r2SCAN with HSE06 band edges run on α-Al2O3 [R-3c], interstitial As, in the growth that favours it most, with chemical potentials relative to the elements of 0 eV for As (remark: a lower state may be missing; the guest may have taken a host atom's site; not checked against measurements) finished: E_form at the VBM (q = -3) = 30.23 eV
ωB97M-V//ωB97X-D3(BJ) run on gaseous MoF(OH)⁺, cation of: fluoro(hydroxo)molybdenum finished: multiplicity of the most stable spin state = 4
r2SCAN+rVV10 run on amorphous sp²-BN, reaction B-N + NH3 → B-NH2 + H-N of one molecule with one B-N bond, 3 typical bonds, averaged (remark: barely checked against measurements; the glass is a bond-switching model; probably about 0.2 eV too low, to judge by coupled cluster on molecules; at some sites the attacked bond doesn't fully break; at some sites it includes the molecule's move from another atom, where it may react more easily; at some sites the molecule is no longer intact at the start) finished: activation energy Ea from the lowest-energy pre-reaction state at the bond = 1.94 eV
CCSD(T)//PBE0-D3(BJ) run on gas-phase reaction Hf(NMe2)(OH)3 → Hf(OH)3 + NMe2 (remark: not checked against measurements) finished: ΔH_diss(298 K) of the bond = 381.1 kJ mol⁻¹
HSE06 on r2SCAN+rVV10 geometries run on monoclinic (P21/c) Hf0.5Zr0.5O2 where Al and Y occupy 3.12% and 3.12% of the cation sites and compensating vacancies occupy 1.56% of the O sites, fully relaxed, single Hf15Zr15AlYO63 SQS (remark: not checked against measurements) finished: energy relative to the polar orthorhombic Pca2_1 phase = -58.0 meV per formula unit
LC-ωPBE-D3(BJ)/SMD//B3LYP-D4 run on HF-assisted reaction of H2O with Si(OSiH3)3-F (a fluorinated SiO2 model cluster) that breaks the Si-F bond in aqueous solution, 3 additional explicit H₂O, etchant at 1 mol L⁻¹, associative reaction path (remark: this method missed its lab check; in ωB97M-V/SMD it lies below a neighboring minimum, so is no barrier from that side) finished: Gibbs free energy of the first transition state (Si-O bond formation and H transfer) relative to the separated reactants at 25 °C = 64.7 kJ mol⁻¹
r2SCAN ΔSCF run on InGaZnO4 (amorphous, low density, 5.24 g/cm³), O atom (neighbours Ga at 1.86 Å (which has 4 O), Zn at 1.99 Å (5 O), Zn at 2.06 Å (5 O), In at 2.34 Å (6 O)), undefected host, quenched structure no. 5 (remark: not checked against measurements; a learned potential made the glass) finished: O 1s core-level shift (CLS) from the mean O binding energy in the pristine film = 0.05 eV
r2SCAN+rVV10 run on α-cristobalite SiO2(101) with 4.9 single silanols per nm², etch step (*O)2SiF2 + PF3(g) → (*O)SiF3 + *OPF2 (PF3 breaking the Si-O back bond; once the site has reacted with 1 HF), 1.63 nm² cell (remark: charges from the smooth valence density) finished: net Bader charge on the Si atom involved in the reaction at the transition state = 3.30 e, net Bader charge on the O atom involved in the reaction at the transition state = -1.52 e, net Bader charge on the P atom involved in the reaction at the transition state = 2.23 e, net Bader charge on the F atom involved in the reaction at the transition state = -0.79 e
r2SCAN + a wind-force scattering model run on CuAl [C2/m], jump of one host Al atom into a neighboring Al vacancy, 2.88 Å jump with fractional vector -0.12, 0, -0.5, from the 2d Al site to the 4i Al site whose nearest neighbor is Cu at 2.50 Å, cell with β = 125° (remark: this method missed its lab check) finished: electron-wind coefficient K = Z*_wind ρ for current along the jump (negative for a push along the electron flow) = -58 μΩ cm
B3LYP-D4/C-PCM run on TS2 structure on the Ge–Sn cleavage pathway of GeH3-SnH3 (a molecular model of GeSn) reacting with HF in water, 3 further explicit waters, etchant at 1 mol/L, direct path with no adduct; at this point: 2 H transfers finished: r(Ge–Sn_leaving) = 3.720 Å, unsigned wavenumber of the imaginary mode = 1289 cm^-1
r2SCAN-D4//PBE0-D3(BJ) run on gas-phase reaction VH4 + NH3 → VH3(NH2) + H2 (remark: not checked against measurements; the reactants first form a complex; the barrier from the reactants' complex may be much higher) finished: one-step barrier height in enthalpy at 298 K with respect to the free reactants = -68.2 kJ mol⁻¹
r2SCAN+rVV10 run on Ir(111), with a quarter layer of O in fcc hollows (2×2), F atom (bonded to Ir of the surface) of intact adsorbed ClF3, coverage 0.98 per nm² (remark: partly dissociated, with a bond stretched by over 18%; at best metastable, as a reacted form is lower) finished: adsorbate–substrate bond distance d(F–Ir) = 2.06 Å, vertical position with respect to the top non-H surface atom prior to adsorption = 0.8 Å
optB88-vdW//rev-vdW-DF2 run on incoming H atom adsorbed on Rh(111) with 7.6 H per nm² already on the surface, surface cell area 1.57 nm² (remark: the same calculation in rev-vdW-DF2 missed its lab check on clean surfaces) finished: formation energy referenced to gas-phase H2 = -0.43 eV
PBEsol on rescaled r2SCAN geometries run on Al [Fm-3m], Ti on one Al site paired with F displaced from the center of a second, vacant Al site, 108-atom host supercell (remark: not checked against measurements; takes r2SCAN's k-mesh correction, which is too large for this functional; may include binding to the vacancy beside F; the interaction reaches far, so further shells and periodic images may matter; may not be converged with the k-mesh; only an order of magnitude, with no vibrational entropy) finished: log10 of the equilibrium association constant K = [XY]/([X][Y]) in dilute solution at 100 °C (pair and free-solute concentrations per host atom) = 2.5, log10 of the equilibrium association constant K = [XY]/([X][Y]) in dilute solution at 400 °C (pair and free-solute concentrations per host atom) = 1.9
rev-vdW-DF2 on r2SCAN+rVV10 geometries run on Si36F8O68 model of FSG (SiOF) containing 7 atom % F, reaction Si-F + NH3 → Si-NH2 + HF of one molecule with one Si-F bond, at one 1.58 Å bond picked for a low transition state, with the attacked Si bonded to F at 1.58, O at 1.60, O at 1.61 and O at 1.62 Å, and the leaving F to Si at 1.58 Å, the 1st of 2 such (remark: the same calculation in r2SCAN+rVV10 missed its lab check on reaction energies; the glass is a bond-switching model) finished: overall reaction energy from the separated molecule and glass to the reacted glass and gaseous by-product (negative if exothermic) = 0.62 eV
r²SCAN run on In2O3 in the amorphous state, In atom (bonded to 6 O; 3.79 Å from the defect) at an O vacancy holding two H (charge 0; as two H on metals; the missing O was bonded to 4 In; nearest metals In at 2.0 Å, In at 2.2 Å, In at 2.3 Å, In at 2.6 Å and In at 3.7 Å) (remark: not checked against measurements; a learned potential made the glass; with the core hole its sign may differ) finished: initial-state In 1s core-level binding energy shift relative to the In average in the defect-free film = 0.02 eV, initial-state In 1s core-level binding energy shift relative to the same atom in the defect-free structure = 0.03 eV